When formation of the SH⁺ fragment ion via e⁻ + La(SH) → La + SH⁺ + 2e⁻ in the gas phase is calculated with CCSD(T)//ωB97X-D3(BJ) (remark: not checked against measurements; spin-contaminated; an atom's spin-orbit lowering may be too small), the thermochemical threshold at 0 K is 14.08 eV.
When a freestanding (011)-oriented ZrO2 thin film 8 cation layers thick, cut from the ferroelectric orthorhombic Pca2_1 phase (top and bottom surfaces each with 3 adsorbed HF per 38 Å² cell, polar direction c) is calculated with r2SCAN+rVV10 (remark: not checked against measurements), the average cation–OH bond length for 2-fold coordinated OH on the negative polar surface is 2.16 Å, the average Bader charge of OH coordinated to 2 cations on the negatively polarized surface is -0.67 e, the average length of the bond from H2O to its 1 coordinating metal ion at the negative polar termination is 2.30 Å and the average Bader charge qB of H2O attached to 1 cation on the negatively polarised face is 0.06 e.
We ran B3LYP-D4/C-PCM with no outer waters on aqueous-phase [Al(C4H4O4)(H2O)5]+ (octahedral, singlet, ligand bound by 1 carboxyl O; ligand, in any protonation state: succinate) and found that its largest harmonic wavenumber is 3804 cm-1.
When the reaction of HfI4 with Si2H6 to form Hf(SiH3)I3 and SiH3I in the gas phase is calculated with transition-state theory with Eckart tunneling on ωB97M-V//ωB97X-D3(BJ) (remark: not checked against measurements), the log10 k_HPL at 100 °C (k in cm³/molecule/s) is -34.2, the log10 k_HPL at 200 °C (k in cm³/molecule/s) is -30.0, the log10 k_HPL at 300 °C (k in cm³/molecule/s) is -27.3 and the log10 k_HPL at 400 °C (k in cm³/molecule/s) is -25.3.
We ran DFT (r2SCAN) on the Σ29 (423)[11-2] symmetric tilt grain boundary in diamond-cubic Ge (remark: not checked against measurements; a lower structure may exist; may depend on the cell's size) and found that its interfacial energy of the grain boundary is 0.682 J/m2 and its grain boundary expansion (excess volume per unit area) is 0.12 Å.
When N2O adsorbed on TiN(111), with a full layer of O in the places of the next N (coverage 1.08 per nm², reacted: split into N2 (unbound) and O (on Ti), 1 N-O bond opened) is calculated with r2SCAN+rVV10 (remark: not checked against measurements; an idealized termination; other products may be lower), the energy change on reactive adsorption of the gas-phase molecule (negative if exothermic) is -3.12 eV.
When the reaction O-H* + Hf(OiPr)4 → O-Hf(OiPr)3* + iPrOH (Hf(OiPr)4 = tetraisopropoxohafnium) on a-Ta2O5 slab with 4.7 surface OH per nm² (1.27 nm² surface unit cell, gas-phase pressure of 10 Pa) is calculated with transition-state theory on optB88-vdW//r2SCAN+rVV10 (remark: not checked against measurements; an upper limit; one patch of a glass that a learned potential made; the path is probably at a poor site; the slab has a lower form), the Arrhenius activation energy for desorption of the gaseous product at 250 °C is 0.58 eV and the log10 of the first-order rate constant for desorption of the gaseous product in s⁻¹ at 250 °C is 11.5.
We ran RPBE on rescaled rev-vdW-DF2 geometries on As-substituted θ-CuAl2(001) (Al-terminated, one Al → As, site depth 4.7 Å) (remark: the same calculation in rev-vdW-DF2 missed its lab check on pure metals) and found that its E_subst for As replacing Al, with μ(As) = E(AsH3, gas) − (3/2)E(H2, gas) and μ(Al) = E(solid Al) per atom is 0.22 eV.
We ran r2SCAN-D4//ωB97X-D3(BJ) on the reaction MoOCl(OH)(g) + e⁻ → MoCl(OH)(g) + O⁻(g) (remark: not checked against measurements) and found that its thermochemical threshold at 0 K is 5.32 eV.
We ran PBE0-D3(BJ) on gaseous [B(vinyl)3]2 and found that its R(B-C), central atom-ligand is 1.556 Å, its intrinsic atomic orbital (IAO) charge of the central B atom is 0.25 e, its q_Bader(B), central atom is 2.02 e and its interatomic distance between the two central atoms is 3.691 Å.
We ran LC-ωPBE-D3(BJ)/SMD//B3LYP-D4 on hydrolytic cleavage of the germanium–oxygen bond of the GeO2 model compound Ge(OH)3-OGeH3 by H3O⁺ in aqueous acid (3 additional explicit water molecules, 1 M etchant, associative mechanism) (remark: this method missed its lab check; probably too high, as the hydronium must stay beside the bond) and found that its reactant-complex free energy at 25 °C, referenced to the free reactants is 36.2 kJ mol⁻¹, its free energy of TS1 (Ge–O formation with H transfer) relative to the isolated reactants at 25 °C is 43.9 kJ mol⁻¹, its ΔG of the adduct intermediate with respect to the separate reactants at 25 °C is 40.9 kJ mol⁻¹, its relative Gibbs energy of TS2 at 25 °C (Ge-O cleavage and 2 H transfers, separated reactants set to zero) is 58.0 kJ mol⁻¹ and its relative Gibbs energy of the post-reaction complex (25 °C, separated reactants as zero) is 35.0 kJ mol⁻¹.
When the reaction O-H* + SiH3(NiPr2) → O-SiH3* + HNiPr2 (first ligand exchange) on amorphous InGaZnO4 with 6.9 OH per nm² (1.16 nm² cell) is calculated with transition-state theory on r2SCAN+rVV10 (remark: this method missed its lab check on barriers; a higher saddle may lie on the way; one patch of a glass that a learned potential made), the log10 of the rate coefficient in s⁻¹ for crossing the barrier out of the adsorbed state at 100 °C is 4.8, the log10 of the rate coefficient in s⁻¹ for crossing the barrier out of the adsorbed state at 200 °C is 6.4, the log10 of the rate coefficient in s⁻¹ for crossing the barrier out of the adsorbed state at 300 °C is 7.4 and the log10 of the rate coefficient in s⁻¹ for crossing the barrier out of the adsorbed state at 400 °C is 8.1.
When CHCHO/Ru(10-11) is calculated with RPBE//rev-vdW-DF2 (remark: the same calculation in rev-vdW-DF2 missed its lab check), the formation energy (gas-phase references: CH4, H2O, H2) is 2.58 eV.
We ran transition-state theory on RPBE-D3(0) on r2SCAN+rVV10 geometries on one CO molecule on a defect-free, unsupported hexagonal SiO2 bilayer membrane (remark: not checked against measurements; rough, by a factor of ten or more; no tunnelling) and found that its log₁₀ of the per-pore translocation rate in s⁻¹ from gas at 25 °C and 1 bar is -12.2 and its log₁₀ of the per-pore translocation rate in s⁻¹ from gas at 400 °C and 1 bar is -2.7.
We ran transition-state theory on RPBE//r2SCAN+rVV10 on the etch step *Al + *OH + HCl(g) → *Al-Cl + H2O(g) (HCl turning OH into H2O; once the site has reacted with 1 HCl) on clean (0001) facet of α-Al2O3 (lateral cell area of 1.37 nm²) (remark: not checked against measurements; a barrierless path may exist; the barrier may be largely the molecule's release from another site; the products lie above the transition state) and found that its log10(rate/s⁻¹) per free site, from the gas at 1 Torr and 250 °C is 1.6, its log10(rate/s⁻¹) per free site, from the gas at 1 Torr and 600 °C is 1.9, its log10 of the unimolecular rate constant in s⁻¹ at 25 °C, adsorbed state to transition state is 4.6, its log10 of the unimolecular rate constant in s⁻¹ at 250 °C, adsorbed state to transition state is 8.0 and its log10 of the unimolecular rate constant in s⁻¹ at 600 °C, adsorbed state to transition state is 9.7.
When the net ALD reaction RhF6 (g) + 3/4 Si2H6 (g) → Rh (s) + 3/2 SiF4 (g) + 9/4 H2 (g) is calculated with optB88-vdW//rev-vdW-DF2 (remark: this method missed its lab check, putting depositions too far uphill), the electronic energy of reaction is -15.07 eV, the Gibbs free energy change at 200 °C for gaseous reactants and products each at 1 bar is -16.11 eV, the Gibbs free energy change at 300 °C for gaseous reactants and products each at 1 bar is -16.31 eV and the Gibbs free energy change at 400 °C for gaseous reactants and products each at 1 bar is -16.51 eV.